DFT results

non-crystalline InGaZnO4 formed by cooling at 270 kelvin per picosecond, In atom (with a share of the trapped electrons; neighbours O at 2.15, 2.16, 2.27, 2.34 and 2.37 Å; nearest metal Ga at 2.60 Å; 2.34 Å from the defect) at an O vacancy holding one H (charge -1; as H on metal; the missing O was bonded to 1 In, 1 Ga and 2 Zn; nearest metals Ga at 1.9 Å, Zn at 2.1 Å, In at 2.3 Å, Ga at 2.4 Å and Zn at 2.5 Å)
functional: r2SCAN
remark: a learned potential made the glass; metals trap two of the electrons, and in HSE06 such forms are almost never as stable as charge +1
gain of s electrons in the atom's sphere (relative to the same atom without the defect): 0.11